DFT results

tetragonal AuAlTiSe4 (I-4), on the lattice of AgAlTiSe4 / CAM-B3LYP / computed smallest direct gap 4.656 eV / median of the optical transition energies 7.626 eV